non-crystalline In-Ga oxide of metal composition In:Ga = 2:1, In atom (bonded to 5 O; to 6 O without the defect; 2.48 Å from the defect) at an O vacancy holding one H (charge +1; as H on metal; the missing O was bonded to 4 In; nearest metals In at 2.0 Å, In at 2.3 Å, In at 2.4 Å, In at 2.5 Å and In at 3.3 Å); HSE06 on r2SCAN geometries (remark: such values missed their lab check, which had only other elements; a learned potential made the glass; includes a lasting rearrangement of the glass); ¹¹⁵In quadrupolar coupling constant C_Q: -233 MHz